DFT results

## HSCH + H⁺ dissociation channel of isolated CH2SH⁺, parent molecule: sulfanylmethyl radical
ωB97M-V//ωB97X-D3(BJ) results
remark: not checked against measurements
dissociation energy at 0 K: 9.65 eV

## unimolecular gas-phase decomposition of the rearranged CCl2Br2 monocation to CClBr2⁺ + Cl
ωB97M-V//ωB97X-D3(BJ) results
remark: not checked against measurements; the ion is at best metastable
dissociation energy at 0 K: 0.61 eV

## the gas-phase dissociation Ga(PH3)⁻ → Ga⁻ + PH3
ωB97M-V//ωB97X-D3(BJ) results
remark: not checked against measurements; an atom's spin-orbit lowering may be too small
dissociation energy at 0 K: 0.19 eV

## gas-phase dissociation ZrCl4(thf)⁻ → ZrCl3(thf) + Cl⁻, thf: tetrahydrofuran
ωB97M-V//ωB97X-D3(BJ) results
remark: not checked against measurements
dissociation energy at 0 K: 2.40 eV

## gas-phase dissociation MoCl3(NCMe)2⁻ (in loosely held pieces) → MoCl2(NCMe)2 + Cl⁻, NCMe: acetonitrile
ωB97M-V//ωB97X-D3(BJ) results
remark: not checked against measurements
dissociation energy at 0 K: 1.62 eV

## gas-phase dissociation CuCp(NH3)⁺ → CuCp + NH3⁺
ωB97M-V//ωB97X-D3(BJ) results
remark: not checked against measurements
dissociation energy at 0 K: 4.80 eV

## gas-phase dissociation AlMe(NMe2)2⁺ → Al(NMe2)2 + CH3⁺
ωB97M-V//ωB97X-D3(BJ) results
remark: not checked against measurements
dissociation energy at 0 K: 5.94 eV

## gas-phase dissociation Si2H4⁻ → SiH2⁻ + SiH2, parent molecule: disilene
ωB97M-V//ωB97X-D3(BJ) results
remark: not checked against measurements
dissociation energy at 0 K: 2.55 eV

## gas-phase reaction Fe(CO)4⁻ → Fe(CO)3⁻ + CO
ωB97M-V//ωB97X-D3(BJ) results
remark: not checked against measurements; unsure, as CCSD(T) disagrees; a ground state's spin is unsure
dissociation energy at 0 K: 1.84 eV

## NCO⁻ + GeCl3 fragmentation channel of gas-phase GeCl3(NCO)⁻
ωB97M-V//ωB97X-D3(BJ) results
remark: not checked against measurements
dissociation energy at 0 K: 2.30 eV

## gas-phase dissociation B(CH2Ph)Cl2⁻ → B(CH2Ph)Cl + Cl⁻
ωB97M-V//ωB97X-D3(BJ) results
remark: not checked against measurements
dissociation energy at 0 K: 1.93 eV

## gas-phase dissociation Pt(CO)2(CNMe)⁻ → Pt(CO)2 + CNMe⁻ (as loosely held pieces), CNMe: methyl isocyanide
ωB97M-V//ωB97X-D3(BJ) results
remark: not checked against measurements
dissociation energy at 0 K: 1.99 eV